DFT results

We ran r2SCAN on Ba3PbF8 (space group #139) and found that its theoretical bandgap is 5.93 eV.